Computed values

a-GaZnO (Ga:Zn = 5:1), Ga atom (with a share of the trapped electrons; neighbours O at 1.88, 1.91 and 1.96 Å; nearest metal Zn at 2.36 Å; 3.47 Å from the defect) at interstitial H (charge -1; as a hydroxyl; nearest metals Zn at 2.2 Å, Ga at 2.6 Å, Ga at 2.7 Å, Ga at 2.8 Å and Ga at 2.9 Å) by HSE06 ΔSCF on r2SCAN geometries (remark: not checked against measurements; a learned potential made the glass; metals trap two of the electrons; includes a lasting rearrangement of the glass; without the cell's charged background, about 0.2 eV higher per unit of positive charge) -> Ga 2p chemical shift in binding energy, referenced to the average of all Ga sites in the defect-free film -0.60 eV
a-GaZnO (Ga:Zn = 1:5), Ga atom (neighbours O at 1.83, 1.85 and 1.90 Å; H at 1.65 Å; nearest metal Ga at 3.09 Å; 1.65 Å from the defect) at an O vacancy holding one H (charge +1; as H on metal; the missing O was bonded to 1 Ga and 2 Zn; nearest metals Ga at 1.8 Å, Zn at 1.9 Å, Zn at 2.4 Å, Zn at 3.3 Å and Zn at 3.6 Å) by LAK ΔSCF on r2SCAN geometries (remark: not checked against measurements; a learned potential made the glass; without the cell's charged background, about 0.2 eV higher per unit of positive charge) -> Ga 2p chemical shift in binding energy, referenced to the average of all Ga sites in the defect-free film 0.44 eV
a-InGaO (In:Ga = 1:2), Ga atom (with a share of the trapped electrons; neighbours O at 1.90, 1.93 and 1.94 Å; nearest metal Ga at 2.62 Å; 1.71 Å from the defect) at an O vacancy with one H 2.3 Å away (charge -1; as H on metal; the missing O was bonded to 1 In and 3 Ga; the metals nearest to the vacant site are Ga at 1.6 Å, Ga at 1.7 Å, Ga at 2.3 Å, In at 2.7 Å and Ga at 3.3 Å) by HSE06 ΔSCF on r2SCAN geometries (remark: not checked against measurements; a learned potential made the glass; metals trap two of the electrons, and in HSE06 such forms are almost never as stable as charge +1; without the cell's charged background, about 0.2 eV higher per unit of positive charge) -> Ga 2p chemical shift in binding energy, referenced to the average of all Ga sites in the defect-free film -0.25 eV
a-GaZnO (Ga:Zn = 1:1), Ga atom (neighbours O at 1.81, 1.87 and 1.87 Å; H at 1.59 Å; nearest metal Zn at 2.93 Å; 1.59 Å from the defect) at an O vacancy holding one H (charge -1; as H on metal; the missing O was bonded to 2 Ga and 1 Zn; nearest metals Ga at 1.8 Å, Ga at 1.8 Å, Zn at 2.4 Å, Zn at 3.0 Å and Zn at 3.3 Å) by r2SCAN ΔSCF (remark: not checked against measurements; a learned potential made the glass; metals trap two of the electrons; without the cell's charged background, about 0.2 eV higher per unit of positive charge) -> Ga 2p chemical shift in binding energy, referenced to the average of all Ga sites in the defect-free film -0.59 eV
cubic indium sesquioxide, Ga(In)-Vac(In) pair, charge -1, on the In site with 6 O at 2.13 to 2.23 Å, atom: Ga with 5 O at 1.88 to 2.12 Å, part of the defect by PBEsol ΔSCF on r2SCAN geometries (remark: such values missed their lab check, which had only other elements) -> ΔE_B(Ga 2p) relative to Ga_In (q = 0) -0.34 eV
amorphous In-Ga oxide (In:Ga = 1:5), Ga atom (neighbours O at 1.81, 1.81, 1.83 and 1.91 Å; nearest metal Ga at 2.83 Å), defect-free, quenched sample 6 by LAK ΔSCF on r2SCAN geometries (remark: not checked against measurements; a learned potential made the glass) -> Ga 2p chemical shift in binding energy, referenced to the average of all Ga sites in the defect-free film -0.13 eV
a-GaZnO (Ga:Zn = 2:1), Ga atom (with a share of the trapped electrons; neighbours O at 1.89, 1.91 and 1.95 Å; nearest metal Ga at 2.47 Å; 4.14 Å from the defect) at interstitial H (charge -1; as a hydroxyl; nearest metals Ga at 2.5 Å, Ga at 2.7 Å, Ga at 3.1 Å, Ga at 3.3 Å and Ga at 3.3 Å) by r2SCAN ΔSCF (remark: not checked against measurements; a learned potential made the glass; metals trap two of the electrons; includes a lasting rearrangement of the glass; without the cell's charged background, about 0.2 eV higher per unit of positive charge) -> Ga 2p chemical shift in binding energy, referenced to the average of all Ga sites in the defect-free film -0.03 eV
amorphous In-Ga-Zn-O (In:Ga:Zn = 1:3:2), Ga atom (with a share of the trapped electrons; neighbours O at 1.87, 2.02 and 2.03 Å; nearest metal Zn at 2.43 Å; 2.48 Å from the defect) at interstitial H (charge -1; as a hydroxyl; nearest metals Ga at 2.5 Å, Zn at 2.5 Å, Zn at 2.6 Å, Ga at 2.7 Å and In at 2.9 Å) by HSE06 ΔSCF on r2SCAN geometries (remark: not checked against measurements; a learned potential made the glass; metals trap two of the electrons, and in HSE06 such forms are almost never as stable as charge +1; includes a lasting rearrangement of the glass; without the cell's charged background, about 0.2 eV higher per unit of positive charge) -> Ga 2p chemical shift in binding energy, referenced to the average of all Ga sites in the defect-free film -0.65 eV
pseudomorphic Al0.25Ga0.75N/GaN(0001), Ga atom (bonded to 3 N at 1.89 to 1.90 Å; 2.1 Å from the defect's centre; 0.9 Å into the GaN from the interface at the Ga face (0001) of GaN) at an N vacancy with added H (charge +2; 1.4 Å into the GaN from the interface at the Ga face (0001) of GaN) in a stack by HSE06 ΔSCF (remark: atoms' shifts narrowly missed their lab check; one small model of the interface; the alloy is an ordered stand-in; the passivant doesn't stay bonded at the defect) -> Ga 2p binding energy shift with respect to the same atom without the defect 1.42 eV
a-HfO2-coated a-In3GaZn2O8, Ga atom (bonded to 4 O at 1.85 to 1.87 Å; 3.8 Å from the defect's centre; 3.6 Å into the amorphous In3GaZn2O8 from the interface) at an O vacancy with added 2 H (charge +2; 1.3 Å into the amorphous In3GaZn2O8 from the interface) in a stack by HSE06 ΔSCF (remark: atoms' shifts narrowly missed their lab check; one small model of the interface) -> Ga 2p binding energy shift with respect to the same atom without the defect 0.67 eV
amorphous In-Ga-Zn-O (In:Ga:Zn = 1:4:1), Ga atom (neighbours O at 1.84, 1.92, 1.95 and 2.11 Å; H at 1.66 Å; nearest metal Ga at 2.86 Å; 1.66 Å from the defect) at interstitial H (charge -1; as H on metal; nearest metals Ga at 1.7 Å, Zn at 1.9 Å, Ga at 2.5 Å, Ga at 2.6 Å and Ga at 3.2 Å) by r2SCAN ΔSCF (remark: not checked against measurements; a learned potential made the glass; usually not the lowest form at this charge; without the cell's charged background, about 0.2 eV higher per unit of positive charge) -> Ga 2p chemical shift in binding energy, referenced to the average of all Ga sites in the defect-free film -0.55 eV
a-GaZnO (Ga:Zn = 1:2), Ga atom (neighbours O at 1.81, 1.84, 1.87 and 1.88 Å; nearest metal Zn at 2.68 Å), melt-quench model no. 6, without defects by HSE06 ΔSCF on r2SCAN geometries (remark: not checked against measurements; a learned potential made the glass) -> Ga 2p chemical shift in binding energy, referenced to the average of all Ga sites in the defect-free film 0.14 eV
wurtzite gallium(III) nitride, Li(Ga)-P(N) pair, charge -2, atom: Ga with 3 N at 1.96 Å and 1 P at 2.19 Å, 2.2 Å from the defect by HSE06 ΔSCF on r2SCAN geometries (remark: such values missed their lab check, which had only other elements) -> Ga 2p XPS chemical shift relative to the defect-free host -1.04 eV
amorphous In-Ga-Zn oxide (In:Ga:Zn = 2:3:1), Ga atom (neighbours O at 1.83, 1.84 and 1.85 Å; H at 1.62 Å; nearest metal Ga at 3.19 Å; 1.62 Å from the defect) at an O vacancy holding one H (charge +1; as H on metal; the missing O was bonded to 2 In and 2 Ga; nearest metals Ga at 1.9 Å, In at 2.3 Å, Ga at 2.5 Å, In at 2.8 Å and Ga at 3.6 Å) by LAK ΔSCF on r2SCAN geometries (remark: not checked against measurements; a learned potential made the glass; without the cell's charged background, about 0.2 eV higher per unit of positive charge) -> Ga 2p chemical shift in binding energy, referenced to the average of all Ga sites in the defect-free film -0.26 eV
4H-silicon carbide, F(C)-Ga(Si) pair, 4H polytype, charge 0, on the Si site with 4 C at 1.89 to 1.90 Å and the C site with 4 Si at 1.89 Å, atom: Ga with 3 C at 1.94 to 1.95 Å and 1 F at 2.07 Å, part of the defect by PBEsol ΔSCF on r2SCAN geometries (remark: such values missed their lab check, which had only other elements) -> ΔE_B(Ga 2p) relative to Ga_Si (q = -1) 1.17 eV
amorphous In-Ga oxide (In:Ga = 1:1), Ga atom (neighbours O at 1.84, 1.89, 1.92 and 2.01 Å; H at 1.71 Å; nearest metal Ga at 2.90 Å; 1.71 Å from the defect) at interstitial H (charge -1; as H on metal; nearest metals Ga at 1.7 Å, Ga at 2.0 Å, In at 3.1 Å, In at 3.1 Å and In at 3.3 Å) by r2SCAN ΔSCF (remark: not checked against measurements; a learned potential made the glass; usually not the lowest form at this charge; without the cell's charged background, about 0.2 eV higher per unit of positive charge) -> Ga 2p chemical shift in binding energy, referenced to the average of all Ga sites in the defect-free film -0.29 eV
a-InGaO (In:Ga = 2:1), Ga atom (neighbours O at 1.84, 1.89, 1.99, 2.02, 2.11 and 2.24 Å; nearest metal Ga at 2.90 Å; 2.59 Å from the defect) at interstitial H (charge +1; as a hydroxyl; nearest metals Ga at 2.6 Å, In at 2.7 Å, In at 2.8 Å, In at 2.8 Å and Ga at 3.1 Å) by HSE06 ΔSCF on r2SCAN geometries (remark: not checked against measurements; a learned potential made the glass; without the cell's charged background, about 0.2 eV higher per unit of positive charge) -> Ga 2p chemical shift in binding energy, referenced to the average of all Ga sites in the defect-free film 0.19 eV
2H-aluminum nitride, Ga(Al)-Sc(Al) pair, charge 0, atom: Ga with 4 N at 1.93 to 1.95 Å, part of the defect by HSE06 ΔSCF on r2SCAN geometries (remark: such values missed their lab check, which had only other elements) -> ΔE_B(Ga 2p) relative to Ga_Al (q = 0) 0.00 eV
alpha-germanium, Ga(Ge)-S(Ge) pair, at the measured lattice, charge +1, atom: Ga with 3 Ge at 2.42 Å and 1 S at 2.60 Å, part of the defect by PBEsol ΔSCF on r2SCAN geometries (remark: such values missed their lab check, which had only other elements; one k-point can split like atoms by about 0.3 eV; less sure, as charge may have moved towards the hole) -> ΔE_B(Ga 2p) relative to Ga_Ge (q = -1) 0.92 eV
amorphous In-Ga-Zn-O (In:Ga:Zn = 3:2:1), Ga atom (neighbours O at 1.84, 1.90, 1.93 and 1.95 Å; H at 1.69 Å; nearest metal Zn at 2.93 Å; 1.69 Å from the defect) at an O vacancy with one H 6.8 Å away (charge +1; as H on metal; the missing O was bonded to 2 In, 1 Ga and 1 Zn; the metals nearest to the vacant site are Zn at 1.9 Å, In at 1.9 Å, Ga at 2.3 Å, In at 2.5 Å and In at 3.4 Å) by r2SCAN ΔSCF (remark: not checked against measurements; a learned potential made the glass; includes a lasting rearrangement of the glass; without the cell's charged background, about 0.2 eV higher per unit of positive charge) -> Ga 2p chemical shift in binding energy, referenced to the average of all Ga sites in the defect-free film -0.45 eV
amorphous InGaZnO4 of low density (5.24 g/cm³), Ga atom (with a share of the trapped electrons; neighbours O at 1.86, 1.93 and 1.93 Å; nearest metal Ga at 2.55 Å; 1.32 Å from the defect) at an O vacancy (charge 0; the missing O was bonded to 2 Ga and 1 Zn; nearest metals Ga at 1.3 Å, Ga at 1.5 Å, Zn at 3.1 Å, Ga at 3.9 Å and In at 3.9 Å) by r2SCAN ΔSCF (remark: not checked against measurements; a learned potential made the glass) -> Ga 2p chemical shift in binding energy, referenced to the average of all Ga sites in the defect-free film -0.41 eV
amorphous In-Ga-Zn-O (In:Ga:Zn = 2:1:3), Ga atom (neighbours O at 1.82, 1.86 and 1.90 Å; H at 1.55 Å; nearest metal Zn at 3.04 Å; 1.55 Å from the defect) at an O vacancy with one H 2.2 Å away (charge -1; as H on metal; the missing O was bonded to 1 Ga and 2 Zn; the metals nearest to the vacant site are In at 1.6 Å, In at 1.8 Å, Ga at 2.5 Å, Zn at 2.6 Å and Zn at 3.2 Å) by LAK ΔSCF on r2SCAN geometries (remark: not checked against measurements; a learned potential made the glass; the structure isn't a minimum in HSE06; metals trap two of the electrons, and in HSE06 such forms are almost never as stable as charge +1; includes a lasting rearrangement of the glass; without the cell's charged background, about 0.2 eV higher per unit of positive charge) -> Ga 2p chemical shift in binding energy, referenced to the average of all Ga sites in the defect-free film -0.23 eV
amorphous In-Ga-Zn-O (In:Ga:Zn = 1:3:6), Ga atom (with a share of the trapped electrons; neighbours O at 1.88, 1.90 and 1.94 Å; nearest metal Zn at 2.53 Å; 1.61 Å from the defect) at an O vacancy (charge 0; the missing O was bonded to 1 Ga and 3 Zn; nearest metals Ga at 1.6 Å, Zn at 1.6 Å, Zn at 2.1 Å, Zn at 2.4 Å and Ga at 3.4 Å) by LAK ΔSCF on r2SCAN geometries (remark: not checked against measurements; a learned potential made the glass) -> Ga 2p chemical shift in binding energy, referenced to the average of all Ga sites in the defect-free film -0.59 eV
Al2O3 on GaN(0001), Ga atom (bonded to 2 O at 1.90 to 2.04 Å and 2 N at 1.92 to 1.93 Å; bonded to the added O; 0.8 Å into the GaN from the interface at the Ga face (0001) of GaN) at an N vacancy with added O (charge +1; 1.5 Å into the GaN from the interface at the Ga face (0001) of GaN) in a stack by PBEsol ΔSCF on HSE06 geometries (remark: atoms' shifts narrowly missed their lab check; one small model of the interface; the glass has partly ordered) -> ΔBE(Ga 2p) vs. the interior average of defect-free GaN 1.22 eV, gallium 2p chemical shift excluding final-state screening, referred to the average photoemission line inside the GaN without the defect 0.89 eV, screening contribution to the Ga 2p core-level shift, referenced to the average inside the GaN without the defect 0.33 eV